* Mg3Y3PtAgAl [P-6]: r2SCAN lattice constant a 7.887 Å, lattice constant c 3.817 Å, density 5.407 g/cm³, mean distance to the nearest neighbour 2.858 Å, mean distance from Pt to its 9 nearest neighbours 2.956 Å
* rhombohedral AlCOY [R-3m]: r²SCAN+D3(BJ)-ATM electron effective mass 0.39 m_e
* tetragonal I5K2Mn [I4mm], neutral V_K defect, periodic cell with 32 atoms: PBEsol+DMFT largest lasting moment of a d shell in the paramagnet 4.284 μB, largest instantaneous moment of a d shell 4.374 μB
* tetragonal AgGaPdPt [P4mm], Zn_Pt defect, Zn doping level: 25%: r²SCAN+D3(BJ)+SOC density of states within about 0.4 eV of the Fermi level 0.304 states/eV per atom
* (001) tetragonal Au8Rh surface [I4/mmm], 8.1 Å slab: HSE06 (remark: doubtful: it includes the strain energy of another functional's geometry) surface energy 1.1 J/m2
* rhombohedral N8Sc5Ti3 [R-3m], neutral V_N defect (next to 3 Sc and 3 Ti), vs. pure elements, 32 atoms/cell: r2SCAN formation energy 3.9 eV
* (100) tetragonal Ga3PtSr surface [I4mm], 13.1 Å slab: r²SCAN+SOC computed band gap 0.0 eV
* tetragonal CaLa4Se5 [I4/m], neutral Ca_i defect, vs. pure elements, 30 atoms/cell: HSE06 (remark: doubtful: it includes the strain energy of another functional's geometry) formation energy 4.1 eV
* InSn [Pmmn], (001) surface, 6.7 Å film: rev-vdW-DF2 (remark: doubtful) work function 4.4 eV
* tetragonal TiW4 [I4/m]: BLYP (remark: doubtful: it includes the strain energy of another functional's geometry) formation energy -0.1 eV/atom
* (100) tetragonal CuNi2Zr surface [I4/mmm], 7.6 Å slab: LDA density of states within about 0.2 eV of the Fermi level 0.873 states/eV per atom
* cubic AgHfInPd [F-43m]: PET-OMAD-S (machine-learned potential) bulk modulus 133 GPa
* (110) tetragonal AuMgSr2 surface [P4/mmm], 13.4 Å slab: HSE06 (remark: doubtful) density of states within about 0.2 eV of the Fermi level 0.802 states/eV per atom
* Na2UO4 [Pbam], Mg substituting for Na, 1 in 8: MACE-MPA-0 (machine-learned potential) substitution energy -1.1 eV
* (311) L12 FePd3 surface, 5.8 Å slab: HSE06 (remark: doubtful: it includes the strain energy of another functional's geometry) surface energy 1.6 J/m2
* Co4W2Si3Ge [Amm2]: PBEsol bulk modulus 233 GPa
* hexagonal AlGaMg4Pd2 [P-6m2], In_Pd defect (next to 3 Al and 8 Mg), 1/8 substitution: SevenNet-0 (machine-learned potential) substitution energy 2.5 eV
* trigonal Mn2Rh3Sb [P-3m1], Fe_Mn defect, 1/12 substitution: MACE-MPA-0 (machine-learned potential) substitution energy 0.6 eV
* V3Mo5 [P4/mmm]: PBEsol formation energy -0.1 eV/atom
* SrCrNiP2 [I-4m2], neutral C interstitial, 25-atom cell: LDA density of states within about 0.4 eV of the Fermi level 0.613 states/eV per atom
* (110) tetragonal Hf5NiRu4 surface [P4/mmm], 9.0 Å slab: HSE06 work function 4.3 eV
* hexagonal Mo2NiRu3 [P-6m2]: HSE06 magnetic moment 0.2 μB/atom
* orthorhombic MoTa7 [Pmmm]: r²SCAN+SOC density of states within about 0.4 eV of the Fermi level 1.133 states/eV per atom
* BeZnSe2 [Pmc21], (010) surface, 19.8 Å film: PBEsol electron affinity 3.3 eV